Computed values

orthorhombic SnNi₃ in Pmmn, #59, a < b setting by TASK (remark: not checked against measurements) → product ρλ of resistivity and mean free path (constant mean free path, along a) 8.71 ×10⁻¹⁶ Ω m², product ρλ of resistivity and mean free path (constant mean free path, along b) 12.8 ×10⁻¹⁶ Ω m², product ρλ of resistivity and mean free path (constant mean free path, along c) 9.57 ×10⁻¹⁶ Ω m², product ρλ of resistivity and mean free path (constant mean free path, averaged over directions) 10.1 ×10⁻¹⁶ Ω m²
orthorhombic InLa₂Si₂ in Pbam, #55, DFT-r2SCAN optimised structure, c_0 < a_0 < b_0 by PBEsol → product ρλ of resistivity and mean free path (constant mean free path, along a) 63.9 ×10⁻¹⁶ Ω m², product ρλ of resistivity and mean free path (constant mean free path, along b) 46.2 ×10⁻¹⁶ Ω m², product ρλ of resistivity and mean free path (constant mean free path, along c) 18.9 ×10⁻¹⁶ Ω m², product ρλ of resistivity and mean free path (constant mean free path, from the conductivity's mean over directions) 33.2 ×10⁻¹⁶ Ω m²
hexagonal Ti₆Si₂B in P6̄2m, #189, r²SCAN geometry by PBEsol → product ρλ of resistivity and mean free path (constant mean free path, along a) 42.2 ×10⁻¹⁶ Ω m², product ρλ of resistivity and mean free path (constant mean free path, along c) 8.07 ×10⁻¹⁶ Ω m², product ρλ of resistivity and mean free path (constant mean free path, from the conductivity's mean over directions) 17.5 ×10⁻¹⁶ Ω m²
tetragonal Cu₄LaP₃ in P4/nmm, #129, r²SCAN geometry by LAK → product ρλ of resistivity and mean free path (constant mean free path, along a) 31.3 ×10⁻¹⁶ Ω m², product ρλ of resistivity and mean free path (constant mean free path, along c) 41.4 ×10⁻¹⁶ Ω m², product ρλ of resistivity and mean free path (constant mean free path, from the conductivity's mean over directions) 34.1 ×10⁻¹⁶ Ω m²
hexagonal Nb₂CP in P6₃/mmc, #194, r²SCAN geometry by r2SCAN → product ρλ of resistivity and mean free path (constant mean free path, along a) 13.0 ×10⁻¹⁶ Ω m², product ρλ of resistivity and mean free path (constant mean free path, along c) 11.5 ×10⁻¹⁶ Ω m², product ρλ of resistivity and mean free path (constant mean free path, from the conductivity's mean over directions) 12.4 ×10⁻¹⁶ Ω m²
Hf2Pd2In in P4/mbm, r2SCAN structure by PBEsol → product ρλ of resistivity and mean free path (constant mean free path, along a) 32.2 ×10⁻¹⁶ Ω m², product ρλ of resistivity and mean free path (constant mean free path, along c) 8.23 ×10⁻¹⁶ Ω m², product ρλ of resistivity and mean free path (constant mean free path, from the conductivity's mean over directions) 16.3 ×10⁻¹⁶ Ω m²
hexagonal PbCdCa in P6̄2m, #189, r²SCAN geometry by r2SCAN with spin–orbit coupling → product ρλ of resistivity and mean free path (constant mean free path, along a) 51.3 ×10⁻¹⁶ Ω m², product ρλ of resistivity and mean free path (constant mean free path, along c) 68.7 ×10⁻¹⁶ Ω m², product ρλ of resistivity and mean free path (constant mean free path, from the conductivity's mean over directions) 56.0 ×10⁻¹⁶ Ω m²
tetragonal Zn₂CaGe₂ in I4/mmm, #139, r²SCAN geometry by HSE06 → product ρλ of resistivity and mean free path (constant mean free path, along a) 23.7 ×10⁻¹⁶ Ω m², product ρλ of resistivity and mean free path (constant mean free path, along c) 29.1 ×10⁻¹⁶ Ω m², product ρλ of resistivity and mean free path (constant mean free path, from the conductivity's mean over directions) 25.3 ×10⁻¹⁶ Ω m²
orthorhombic VNbP in Pnma, #62, crystal structure from r2SCAN, cell edges b, a, c in order of increasing length by r2SCAN → product ρλ of resistivity and mean free path (constant mean free path, along a) 9.43 ×10⁻¹⁶ Ω m², product ρλ of resistivity and mean free path (constant mean free path, along b) 12.4 ×10⁻¹⁶ Ω m², product ρλ of resistivity and mean free path (constant mean free path, along c) 14.0 ×10⁻¹⁶ Ω m², product ρλ of resistivity and mean free path (constant mean free path, from the conductivity's mean over directions) 11.6 ×10⁻¹⁶ Ω m²
TaH2 in Fm-3m, r2SCAN structure by PBEsol → product ρλ of resistivity and mean free path (constant mean free path) 7.24 ×10⁻¹⁶ Ω m²
orthorhombic LuSi in Cmcm, #63, DFT-r2SCAN optimised structure, c_0 < a_0 < b_0 by r2SCAN with spin–orbit coupling → product ρλ of resistivity and mean free path (constant mean free path, along a) 45.7 ×10⁻¹⁶ Ω m², product ρλ of resistivity and mean free path (constant mean free path, along b) 31.3 ×10⁻¹⁶ Ω m², product ρλ of resistivity and mean free path (constant mean free path, along c) 7.46 ×10⁻¹⁶ Ω m², product ρλ of resistivity and mean free path (constant mean free path, from the conductivity's mean over directions) 16.0 ×10⁻¹⁶ Ω m²
orthorhombic NiMgGe in Pnma, #62 by TASK (remark: not checked against measurements) → product ρλ of resistivity and mean free path (constant mean free path, along a) 24.7 ×10⁻¹⁶ Ω m², product ρλ of resistivity and mean free path (constant mean free path, along b) 9.60 ×10⁻¹⁶ Ω m², product ρλ of resistivity and mean free path (constant mean free path, along c) 14.9 ×10⁻¹⁶ Ω m², product ρλ of resistivity and mean free path (constant mean free path, averaged over directions) 14.2 ×10⁻¹⁶ Ω m²
cubic CuPt₇ in Fm3̄m, #225 by HSE06 (remark: not checked against measurements; this method has a lower state, which isn't used) → product ρλ of resistivity and mean free path (constant mean free path) 5.58 ×10⁻¹⁶ Ω m²
LuNiC2 in Amm2, r2SCAN structure, axes a < b < c by r2SCAN with spin–orbit coupling (remark: the lattice has imaginary phonons at 295 K in one or more functionals) → product ρλ of resistivity and mean free path (constant mean free path, along a) 9.92 ×10⁻¹⁶ Ω m², product ρλ of resistivity and mean free path (constant mean free path, along b) 36.9 ×10⁻¹⁶ Ω m², product ρλ of resistivity and mean free path (constant mean free path, along c) 67.9 ×10⁻¹⁶ Ω m², product ρλ of resistivity and mean free path (constant mean free path, from the conductivity's mean over directions) 21.0 ×10⁻¹⁶ Ω m²
orthorhombic Cu₃SbS₄ in Pmn2₁, #31, r2SCAN-relaxed structure, c < b < a by LAK (remark: its Fermi surface is small, so slight doping could change this greatly; it has a gap, or nearly one, in some functional, so may be no metal) → product ρλ of resistivity and mean free path (constant mean free path, along a) 3680 ×10⁻¹⁶ Ω m², product ρλ of resistivity and mean free path (constant mean free path, along b) 4440 ×10⁻¹⁶ Ω m², product ρλ of resistivity and mean free path (constant mean free path, along c) 5070 ×10⁻¹⁶ Ω m², product ρλ of resistivity and mean free path (constant mean free path, from the conductivity's mean over directions) 4320 ×10⁻¹⁶ Ω m²
rhombohedral Ni₃S₂ in R32, #155, r²SCAN geometry by PBEsol → product ρλ of resistivity and mean free path (constant mean free path, along a) 19.5 ×10⁻¹⁶ Ω m², product ρλ of resistivity and mean free path (constant mean free path, along c) 18.2 ×10⁻¹⁶ Ω m², product ρλ of resistivity and mean free path (constant mean free path, from the conductivity's mean over directions) 19.1 ×10⁻¹⁶ Ω m²
hexagonal Ni₁₂Y₂As₇ in P6̄, #174, r²SCAN geometry by r2SCAN with spin–orbit coupling → product ρλ of resistivity and mean free path (constant mean free path, along a) 50.2 ×10⁻¹⁶ Ω m², product ρλ of resistivity and mean free path (constant mean free path, along c) 14.4 ×10⁻¹⁶ Ω m², product ρλ of resistivity and mean free path (constant mean free path, from the conductivity's mean over directions) 27.4 ×10⁻¹⁶ Ω m²
CsCl-type AgSc, r²SCAN geometry by r2SCAN with spin–orbit coupling → product ρλ of resistivity and mean free path (constant mean free path) 9.95 ×10⁻¹⁶ Ω m²
Ti2CS in P63/mmc, r2SCAN structure by r2SCAN → product ρλ of resistivity and mean free path (constant mean free path, along a) 26.2 ×10⁻¹⁶ Ω m², product ρλ of resistivity and mean free path (constant mean free path, along c) 35.7 ×10⁻¹⁶ Ω m², product ρλ of resistivity and mean free path (constant mean free path, from the conductivity's mean over directions) 28.7 ×10⁻¹⁶ Ω m²
Nb3Bi in Pm-3n, r2SCAN structure by HSE06 → product ρλ of resistivity and mean free path (constant mean free path) 39.3 ×10⁻¹⁶ Ω m²
orthorhombic Ni₂BaP₄, r2SCAN-relaxed structure, a < b < c by r2SCAN with spin–orbit coupling → product ρλ of resistivity and mean free path (constant mean free path, along a) 28.7 ×10⁻¹⁶ Ω m², product ρλ of resistivity and mean free path (constant mean free path, along b) 17.2 ×10⁻¹⁶ Ω m², product ρλ of resistivity and mean free path (constant mean free path, along c) 26.2 ×10⁻¹⁶ Ω m², product ρλ of resistivity and mean free path (constant mean free path, from the conductivity's mean over directions) 22.9 ×10⁻¹⁶ Ω m²
cubic Ca in Im3̄m, #229 by LAK (remark: not checked against measurements; the lattice has imaginary phonons at 295 K in one or more functionals) → product ρλ of resistivity and mean free path (constant mean free path) 10.7 ×10⁻¹⁶ Ω m²
tetragonal Be₂Ta₃ in P4/mbm, #127 by RPBE (remark: not checked against measurements; the phonons aren't converged) → product ρλ of resistivity and mean free path (constant mean free path, along a) 11.8 ×10⁻¹⁶ Ω m², product ρλ of resistivity and mean free path (constant mean free path, along c) 7.16 ×10⁻¹⁶ Ω m², product ρλ of resistivity and mean free path (constant mean free path, averaged over directions) 9.71 ×10⁻¹⁶ Ω m²
β-AgMgSb in P4/nmm, #129, r²SCAN geometry by HSE06 → product ρλ of resistivity and mean free path (constant mean free path, along a) 67.8 ×10⁻¹⁶ Ω m², product ρλ of resistivity and mean free path (constant mean free path, along c) 75.8 ×10⁻¹⁶ Ω m², product ρλ of resistivity and mean free path (constant mean free path, from the conductivity's mean over directions) 70.2 ×10⁻¹⁶ Ω m²
rhombohedral Rh₃La in R3̄m, #166, r²SCAN geometry by LAK → product ρλ of resistivity and mean free path (constant mean free path, along a) 11.1 ×10⁻¹⁶ Ω m², product ρλ of resistivity and mean free path (constant mean free path, along c) 13.7 ×10⁻¹⁶ Ω m², product ρλ of resistivity and mean free path (constant mean free path, from the conductivity's mean over directions) 11.8 ×10⁻¹⁶ Ω m²
LaNi5P3 in Cmcm, r2SCAN structure, axes a < c < b by r2SCAN with spin–orbit coupling → product ρλ of resistivity and mean free path (constant mean free path, along a) 14.6 ×10⁻¹⁶ Ω m², product ρλ of resistivity and mean free path (constant mean free path, along b) 21.4 ×10⁻¹⁶ Ω m², product ρλ of resistivity and mean free path (constant mean free path, along c) 22.0 ×10⁻¹⁶ Ω m², product ρλ of resistivity and mean free path (constant mean free path, from the conductivity's mean over directions) 18.7 ×10⁻¹⁶ Ω m²
hexagonal PtYAs in P6₃/mmc, #194, r²SCAN geometry by r2SCAN with spin–orbit coupling → product ρλ of resistivity and mean free path (constant mean free path, along a) 41.3 ×10⁻¹⁶ Ω m², product ρλ of resistivity and mean free path (constant mean free path, along c) 20.8 ×10⁻¹⁶ Ω m², product ρλ of resistivity and mean free path (constant mean free path, from the conductivity's mean over directions) 31.1 ×10⁻¹⁶ Ω m²
tetragonal CdHf₂ in I4/mmm, #139, r²SCAN geometry by r2SCAN → product ρλ of resistivity and mean free path (constant mean free path, along a) 15.5 ×10⁻¹⁶ Ω m², product ρλ of resistivity and mean free path (constant mean free path, along c) 22.2 ×10⁻¹⁶ Ω m², product ρλ of resistivity and mean free path (constant mean free path, from the conductivity's mean over directions) 17.2 ×10⁻¹⁶ Ω m²
D024 Pt₃Hf in P6₃/mmc, #194, r²SCAN geometry by r2SCAN with spin–orbit coupling → product ρλ of resistivity and mean free path (constant mean free path, along a) 119 ×10⁻¹⁶ Ω m², product ρλ of resistivity and mean free path (constant mean free path, along c) 54.9 ×10⁻¹⁶ Ω m², product ρλ of resistivity and mean free path (constant mean free path, from the conductivity's mean over directions) 85.5 ×10⁻¹⁶ Ω m²
Pd2In3 in P-3m1, r2SCAN structure by r2SCAN with spin–orbit coupling → product ρλ of resistivity and mean free path (constant mean free path, along a) 13.3 ×10⁻¹⁶ Ω m², product ρλ of resistivity and mean free path (constant mean free path, along c) 19.7 ×10⁻¹⁶ Ω m², product ρλ of resistivity and mean free path (constant mean free path, from the conductivity's mean over directions) 14.9 ×10⁻¹⁶ Ω m²
KHg2 in Imma, r2SCAN structure, axes a < b < c by LAK → product ρλ of resistivity and mean free path (constant mean free path, along a) 18.2 ×10⁻¹⁶ Ω m², product ρλ of resistivity and mean free path (constant mean free path, along b) 16.0 ×10⁻¹⁶ Ω m², product ρλ of resistivity and mean free path (constant mean free path, along c) 21.5 ×10⁻¹⁶ Ω m², product ρλ of resistivity and mean free path (constant mean free path, from the conductivity's mean over directions) 18.3 ×10⁻¹⁶ Ω m²
rhombohedral Sn₂Au₇Cs₄ in R3̄m, #166, r²SCAN geometry by LAK → product ρλ of resistivity and mean free path (constant mean free path, along a) 65.2 ×10⁻¹⁶ Ω m², product ρλ of resistivity and mean free path (constant mean free path, along c) 34.2 ×10⁻¹⁶ Ω m², product ρλ of resistivity and mean free path (constant mean free path, from the conductivity's mean over directions) 50.0 ×10⁻¹⁶ Ω m²